scalar-relativistic r²SCAN gives an isolated Lu⁰–Tl⁰ atom pair (lowest-energy electronic state found) a relative energy E_rel of the second-lowest vs. the lowest electronic configuration found at 0.45 Å of 0.12 eV, a relative energy E_rel of the second-lowest vs. the lowest electronic configuration found at 0.5 Å of 0.87 eV, a relative energy E_rel of the second-lowest vs. the lowest electronic configuration found at 0.6 Å of 0.33 eV, a relative energy E_rel of the second-lowest vs. the lowest electronic configuration found at 0.7 Å of 0.14 eV, a relative energy E_rel of the second-lowest vs. the lowest electronic configuration found at 0.8 Å of 0.03 eV and a relative energy E_rel of the second-lowest vs. the lowest electronic configuration found at 0.9 Å of 0.03 eV.

scalar-relativistic r²SCAN gives an isolated Ca⁰–Ba⁰ atom pair (lowest-energy electronic state found) a relative energy E_rel of the second-lowest vs. the lowest electronic configuration found at 0.25 Å of 0.82 eV, a relative energy E_rel of the second-lowest vs. the lowest electronic configuration found at 0.3 Å of 0.23 eV, a relative energy E_rel of the second-lowest vs. the lowest electronic configuration found at 0.5 Å of 0.14 eV, a relative energy E_rel of the second-lowest vs. the lowest electronic configuration found at 1.1 Å of 0.31 eV, a relative energy E_rel of the second-lowest vs. the lowest electronic configuration found at 1.2 Å of 0.99 eV and a relative energy E_rel of the second-lowest vs. the lowest electronic configuration found at 1.3 Å of 0.18 eV.

scalar-relativistic r²SCAN gives an isolated As⁰–Bi⁰ atom pair (lowest-energy electronic state found) a relative energy E_rel of the second-lowest vs. the lowest electronic configuration found at 0.9 Å of 0.86 eV.

scalar-relativistic r²SCAN gives an isolated pair of neutral H and Nb atoms (lowest electronic state found) a relative energy E_rel of the second-lowest vs. the lowest electronic configuration found at 1 Å of 0.69 eV, a relative energy E_rel of the second-lowest vs. the lowest electronic configuration found at 1.1 Å of 0.56 eV, a relative energy E_rel of the second-lowest vs. the lowest electronic configuration found at 1.2 Å of 0.44 eV, a relative energy E_rel of the second-lowest vs. the lowest electronic configuration found at 1.3 Å of 0.35 eV and a relative energy E_rel of the second-lowest vs. the lowest electronic configuration found at 1.4 Å of 0.27 eV.

scalar-relativistic r²SCAN predicts that an isolated pair of neutral Mo and Rh atoms (lowest electronic state found) has a relative energy E_rel of the second-lowest vs. the lowest electronic configuration found at 1.5 Å of 0.14 eV, a relative energy E_rel of the second-lowest vs. the lowest electronic configuration found at 1.6 Å of 0.12 eV, a relative energy E_rel of the second-lowest vs. the lowest electronic configuration found at 1.8 Å of 0.14 eV and a relative energy E_rel of the second-lowest vs. the lowest electronic configuration found at 2 Å of 0.08 eV.

scalar-relativistic r²SCAN predicts that an isolated Tc⁰–Os⁰ atom pair (lowest-energy electronic state found) has a relative energy E_rel of the second-lowest vs. the lowest electronic configuration found at 0.8 Å of 0.04 eV, a relative energy E_rel of the second-lowest vs. the lowest electronic configuration found at 0.9 Å of 0.35 eV, a relative energy E_rel of the second-lowest vs. the lowest electronic configuration found at 1 Å of 0.08 eV, a relative energy E_rel of the second-lowest vs. the lowest electronic configuration found at 1.1 Å of 0.04 eV, a relative energy E_rel of the second-lowest vs. the lowest electronic configuration found at 1.2 Å of 0.40 eV and a relative energy E_rel of the second-lowest vs. the lowest electronic configuration found at 1.3 Å of 0.73 eV.

scalar-relativistic r²SCAN gives an isolated Cl⁰–Br⁰ atom pair (lowest-energy electronic state found) a relative energy E_rel of the second-lowest vs. the lowest electronic configuration found at 0.25 Å of 0.03 eV, a relative energy E_rel of the second-lowest vs. the lowest electronic configuration found at 0.3 Å of 0.99 eV, a relative energy E_rel of the second-lowest vs. the lowest electronic configuration found at 0.35 Å of 0.69 eV, a relative energy E_rel of the second-lowest vs. the lowest electronic configuration found at 0.4 Å of 0.04 eV, a relative energy E_rel of the second-lowest vs. the lowest electronic configuration found at 0.45 Å of 0.03 eV and a relative energy E_rel of the second-lowest vs. the lowest electronic configuration found at 0.5 Å of 0.15 eV.

scalar-relativistic r²SCAN predicts that an isolated pair of neutral Ne and Ag atoms (lowest electronic state found) has a relative energy E_rel of the second-lowest vs. the lowest electronic configuration found at 0.2 Å of 0.39 eV, a relative energy E_rel of the second-lowest vs. the lowest electronic configuration found at 0.25 Å of 0.49 eV, a relative energy E_rel of the second-lowest vs. the lowest electronic configuration found at 0.3 Å of 0.36 eV, a relative energy E_rel of the second-lowest vs. the lowest electronic configuration found at 0.35 Å of 0.14 eV, a relative energy E_rel of the second-lowest vs. the lowest electronic configuration found at 0.4 Å of 0.80 eV and a relative energy E_rel of the second-lowest vs. the lowest electronic configuration found at 0.45 Å of 0.27 eV.

scalar-relativistic r²SCAN gives an isolated Cr⁰–Ru⁰ atom pair (lowest-energy electronic state found) a relative energy E_rel of the second-lowest vs. the lowest electronic configuration found at 0.5 Å of 0.29 eV, a relative energy E_rel of the second-lowest vs. the lowest electronic configuration found at 0.6 Å of 0.22 eV, a relative energy E_rel of the second-lowest vs. the lowest electronic configuration found at 0.7 Å of 0.31 eV, a relative energy E_rel of the second-lowest vs. the lowest electronic configuration found at 0.8 Å of 0.59 eV, a relative energy E_rel of the second-lowest vs. the lowest electronic configuration found at 0.9 Å of 0.31 eV and a relative energy E_rel of the second-lowest vs. the lowest electronic configuration found at 1.1 Å of 0.05 eV.

scalar-relativistic r²SCAN gives an isolated Sr⁰–Mo⁰ atom pair (lowest-energy electronic state found) a relative energy E_rel of the second-lowest vs. the lowest electronic configuration found at 0.3 Å of 0.84 eV, a relative energy E_rel of the second-lowest vs. the lowest electronic configuration found at 0.4 Å of 0.63 eV, a relative energy E_rel of the second-lowest vs. the lowest electronic configuration found at 1 Å of 0.24 eV, a relative energy E_rel of the second-lowest vs. the lowest electronic configuration found at 1.2 Å of 0.51 eV, a relative energy E_rel of the second-lowest vs. the lowest electronic configuration found at 1.3 Å of 0.03 eV and a relative energy E_rel of the second-lowest vs. the lowest electronic configuration found at 1.4 Å of 0.08 eV.

scalar-relativistic r²SCAN gives an isolated pair of neutral Ni and Sr atoms (lowest electronic state found) a relative energy E_rel of the second-lowest vs. the lowest electronic configuration found at 1.5 Å of 0.97 eV and a relative energy E_rel of the second-lowest vs. the lowest electronic configuration found at 1.6 Å of 0.98 eV.

scalar-relativistic r²SCAN predicts that an isolated S⁰–Rh⁰ atom pair (lowest-energy electronic state found) has a relative energy E_rel of the second-lowest vs. the lowest electronic configuration found at 0.3 Å of 0.76 eV, a relative energy E_rel of the second-lowest vs. the lowest electronic configuration found at 0.35 Å of 0.65 eV, a relative energy E_rel of the second-lowest vs. the lowest electronic configuration found at 0.4 Å of 0.78 eV, a relative energy E_rel of the second-lowest vs. the lowest electronic configuration found at 0.45 Å of 0.03 eV, a relative energy E_rel of the second-lowest vs. the lowest electronic configuration found at 0.9 Å of 0.03 eV and a relative energy E_rel of the second-lowest vs. the lowest electronic configuration found at 1 Å of 0.66 eV.

scalar-relativistic r²SCAN gives a homonuclear pair of neutral chlorine atoms in isolation (lowest-energy electronic state found) a relative energy E_rel of the second-lowest vs. the lowest electronic configuration found at 0.15 Å of 0.23 eV, a relative energy E_rel of the second-lowest vs. the lowest electronic configuration found at 0.2 Å of 0.17 eV, a relative energy E_rel of the second-lowest vs. the lowest electronic configuration found at 0.25 Å of 0.12 eV, a relative energy E_rel of the second-lowest vs. the lowest electronic configuration found at 0.3 Å of 0.32 eV, a relative energy E_rel of the second-lowest vs. the lowest electronic configuration found at 0.7 Å of 0.79 eV and a relative energy E_rel of the second-lowest vs. the lowest electronic configuration found at 0.8 Å of 0.71 eV.

scalar-relativistic r²SCAN gives an isolated Cl⁰–Tc⁰ atom pair (lowest-energy electronic state found) a relative energy E_rel of the second-lowest vs. the lowest electronic configuration found at 1.5 Å of 0.28 eV, a relative energy E_rel of the second-lowest vs. the lowest electronic configuration found at 1.6 Å of 0.18 eV, a relative energy E_rel of the second-lowest vs. the lowest electronic configuration found at 1.8 Å of 0.22 eV and a relative energy E_rel of the second-lowest vs. the lowest electronic configuration found at 2 Å of 0.19 eV.

scalar-relativistic r²SCAN predicts that an isolated Ni⁰–Re⁰ atom pair (lowest-energy electronic state found) has a relative energy E_rel of the second-lowest vs. the lowest electronic configuration found at 1.5 Å of 0.47 eV, a relative energy E_rel of the second-lowest vs. the lowest electronic configuration found at 1.6 Å of 0.64 eV and a relative energy E_rel of the second-lowest vs. the lowest electronic configuration found at 1.8 Å of 0.79 eV.

scalar-relativistic r²SCAN gives an isolated pair of neutral Co and Rh atoms (lowest electronic state found) a relative energy E_rel of the second-lowest vs. the lowest electronic configuration found at 0.35 Å of 0.30 eV, a relative energy E_rel of the second-lowest vs. the lowest electronic configuration found at 0.4 Å of 0.56 eV, a relative energy E_rel of the second-lowest vs. the lowest electronic configuration found at 0.45 Å of 0.57 eV, a relative energy E_rel of the second-lowest vs. the lowest electronic configuration found at 0.5 Å of 0.49 eV, a relative energy E_rel of the second-lowest vs. the lowest electronic configuration found at 0.6 Å of 0.81 eV and a relative energy E_rel of the second-lowest vs. the lowest electronic configuration found at 0.7 Å of 0.82 eV.

scalar-relativistic r²SCAN gives an isolated pair of neutral Rb and Bi atoms (lowest electronic state found) a relative energy E_rel of the second-lowest vs. the lowest electronic configuration found at 2.8 Å of 0.19 eV and a relative energy E_rel of the second-lowest vs. the lowest electronic configuration found at 3 Å of 0.06 eV.

scalar-relativistic r²SCAN gives an isolated Y⁰–Te⁰ atom pair (lowest-energy electronic state found) a relative energy E_rel of the second-lowest vs. the lowest electronic configuration found at 1.4 Å of 0.66 eV, a relative energy E_rel of the second-lowest vs. the lowest electronic configuration found at 1.5 Å of 0.01 eV, a relative energy E_rel of the second-lowest vs. the lowest electronic configuration found at 1.6 Å of 0.30 eV, a relative energy E_rel of the second-lowest vs. the lowest electronic configuration found at 1.8 Å of 0.76 eV and a relative energy E_rel of the second-lowest vs. the lowest electronic configuration found at 2.4 Å of 0.96 eV.

scalar-relativistic r²SCAN predicts that an isolated pair of neutral I and Os atoms (lowest electronic state found) has a relative energy E_rel of the second-lowest vs. the lowest electronic configuration found at 1.5 Å of 0.35 eV, a relative energy E_rel of the second-lowest vs. the lowest electronic configuration found at 1.6 Å of 0.17 eV, a relative energy E_rel of the second-lowest vs. the lowest electronic configuration found at 1.8 Å of 0.52 eV, a relative energy E_rel of the second-lowest vs. the lowest electronic configuration found at 2 Å of 0.59 eV, a relative energy E_rel of the second-lowest vs. the lowest electronic configuration found at 2.2 Å of 0.40 eV and a relative energy E_rel of the second-lowest vs. the lowest electronic configuration found at 2.4 Å of 0.20 eV.

scalar-relativistic r²SCAN gives an isolated Ni⁰–Pb⁰ atom pair (lowest-energy electronic state found) a relative energy E_rel of the second-lowest vs. the lowest electronic configuration found at 1.6 Å of 0.25 eV, a relative energy E_rel of the second-lowest vs. the lowest electronic configuration found at 1.8 Å of 0.75 eV, a relative energy E_rel of the second-lowest vs. the lowest electronic configuration found at 2 Å of 0.60 eV and a relative energy E_rel of the second-lowest vs. the lowest electronic configuration found at 2.2 Å of 0.33 eV.

scalar-relativistic r²SCAN predicts that an isolated Al⁰–W⁰ atom pair (lowest-energy electronic state found) has a relative energy E_rel of the second-lowest vs. the lowest electronic configuration found at 1.8 Å of 0.13 eV, a relative energy E_rel of the second-lowest vs. the lowest electronic configuration found at 2 Å of 0.25 eV, a relative energy E_rel of the second-lowest vs. the lowest electronic configuration found at 2.2 Å of 0.10 eV and a relative energy E_rel of the second-lowest vs. the lowest electronic configuration found at 2.4 Å of 0.27 eV.

scalar-relativistic r²SCAN predicts that an isolated Mn⁰–Xe⁰ atom pair (lowest-energy electronic state found) has a relative energy E_rel of the second-lowest vs. the lowest electronic configuration found at 2.4 Å of 0.62 eV, a relative energy E_rel of the second-lowest vs. the lowest electronic configuration found at 2.6 Å of 0.76 eV and a relative energy E_rel of the second-lowest vs. the lowest electronic configuration found at 2.8 Å of 0.91 eV.

scalar-relativistic r²SCAN predicts that an isolated Cl⁰–Kr⁰ atom pair (lowest-energy electronic state found) has a relative energy E_rel of the second-lowest vs. the lowest electronic configuration found at 0.6 Å of 0.73 eV, a relative energy E_rel of the second-lowest vs. the lowest electronic configuration found at 0.7 Å of 0.43 eV, a relative energy E_rel of the second-lowest vs. the lowest electronic configuration found at 0.8 Å of 0.53 eV, a relative energy E_rel of the second-lowest vs. the lowest electronic configuration found at 1 Å of 0.54 eV, a relative energy E_rel of the second-lowest vs. the lowest electronic configuration found at 1.1 Å of 0.46 eV and a relative energy E_rel of the second-lowest vs. the lowest electronic configuration found at 1.2 Å of 0.86 eV.

scalar-relativistic r²SCAN gives an isolated pair of neutral Mg and Zr atoms (lowest electronic state found) a relative energy E_rel of the second-lowest vs. the lowest electronic configuration found at 0.2 Å of 0.66 eV, a relative energy E_rel of the second-lowest vs. the lowest electronic configuration found at 0.5 Å of 0.37 eV, a relative energy E_rel of the second-lowest vs. the lowest electronic configuration found at 0.6 Å of 0.74 eV, a relative energy E_rel of the second-lowest vs. the lowest electronic configuration found at 0.9 Å of 0.76 eV, a relative energy E_rel of the second-lowest vs. the lowest electronic configuration found at 1 Å of 0.42 eV and a relative energy E_rel of the second-lowest vs. the lowest electronic configuration found at 1.3 Å of 0.68 eV.

scalar-relativistic r²SCAN gives an isolated N⁰–Mg⁰ atom pair (lowest-energy electronic state found) a relative energy E_rel of the second-lowest vs. the lowest electronic configuration found at 1.4 Å of 0.38 eV, a relative energy E_rel of the second-lowest vs. the lowest electronic configuration found at 1.5 Å of 0.56 eV, a relative energy E_rel of the second-lowest vs. the lowest electronic configuration found at 1.6 Å of 0.57 eV and a relative energy E_rel of the second-lowest vs. the lowest electronic configuration found at 2 Å of 0.85 eV.

scalar-relativistic r²SCAN predicts that an isolated Sr⁰–Sb⁰ atom pair (lowest-energy electronic state found) has a relative energy E_rel of the second-lowest vs. the lowest electronic configuration found at 2.2 Å of 0.91 eV, a relative energy E_rel of the second-lowest vs. the lowest electronic configuration found at 2.4 Å of 0.24 eV, a relative energy E_rel of the second-lowest vs. the lowest electronic configuration found at 2.6 Å of 0.25 eV and a relative energy E_rel of the second-lowest vs. the lowest electronic configuration found at 2.8 Å of 0.50 eV.

scalar-relativistic r²SCAN gives an isolated Be⁰–Zr⁰ atom pair (lowest-energy electronic state found) a relative energy E_rel of the second-lowest vs. the lowest electronic configuration found at 0.4 Å of 0.20 eV, a relative energy E_rel of the second-lowest vs. the lowest electronic configuration found at 0.45 Å of 0.37 eV, a relative energy E_rel of the second-lowest vs. the lowest electronic configuration found at 0.5 Å of 0.93 eV, a relative energy E_rel of the second-lowest vs. the lowest electronic configuration found at 1.5 Å of 0.58 eV, a relative energy E_rel of the second-lowest vs. the lowest electronic configuration found at 1.6 Å of 0.27 eV and a relative energy E_rel of the second-lowest vs. the lowest electronic configuration found at 1.8 Å of 0.17 eV.

scalar-relativistic r²SCAN gives an isolated K⁰–Sb⁰ atom pair (lowest-energy electronic state found) a relative energy E_rel of the second-lowest vs. the lowest electronic configuration found at 1 Å of 0.38 eV, a relative energy E_rel of the second-lowest vs. the lowest electronic configuration found at 2 Å of 0.86 eV, a relative energy E_rel of the second-lowest vs. the lowest electronic configuration found at 2.2 Å of 0.04 eV, a relative energy E_rel of the second-lowest vs. the lowest electronic configuration found at 2.4 Å of 0.60 eV, a relative energy E_rel of the second-lowest vs. the lowest electronic configuration found at 2.6 Å of 0.21 eV and a relative energy E_rel of the second-lowest vs. the lowest electronic configuration found at 2.8 Å of 0.06 eV.

scalar-relativistic r²SCAN gives an isolated K⁰–Se⁰ atom pair (lowest-energy electronic state found) a relative energy E_rel of the second-lowest vs. the lowest electronic configuration found at 2.4 Å of 0.29 eV.

scalar-relativistic r²SCAN gives an isolated W⁰–Bi⁰ atom pair (lowest-energy electronic state found) a relative energy E_rel of the second-lowest vs. the lowest electronic configuration found at 0.45 Å of 0.80 eV, a relative energy E_rel of the second-lowest vs. the lowest electronic configuration found at 1.3 Å of 0.07 eV, a relative energy E_rel of the second-lowest vs. the lowest electronic configuration found at 1.4 Å of 0.93 eV, a relative energy E_rel of the second-lowest vs. the lowest electronic configuration found at 1.5 Å of 0.30 eV, a relative energy E_rel of the second-lowest vs. the lowest electronic configuration found at 1.6 Å of 0.75 eV and a relative energy E_rel of the second-lowest vs. the lowest electronic configuration found at 2 Å of 1 eV.

scalar-relativistic r²SCAN gives an isolated pair of neutral Cl and Lu atoms (lowest electronic state found) a relative energy E_rel of the second-lowest vs. the lowest electronic configuration found at 0.8 Å of 0.28 eV, a relative energy E_rel of the second-lowest vs. the lowest electronic configuration found at 0.9 Å of 0.66 eV, a relative energy E_rel of the second-lowest vs. the lowest electronic configuration found at 1 Å of 0.48 eV, a relative energy E_rel of the second-lowest vs. the lowest electronic configuration found at 1.1 Å of 0.07 eV, a relative energy E_rel of the second-lowest vs. the lowest electronic configuration found at 1.2 Å of 0.25 eV and a relative energy E_rel of the second-lowest vs. the lowest electronic configuration found at 1.3 Å of 0.45 eV.

scalar-relativistic r²SCAN gives an isolated pair of neutral Y and In atoms (lowest electronic state found) a relative energy E_rel of the second-lowest vs. the lowest electronic configuration found at 2.6 Å of 0.25 eV.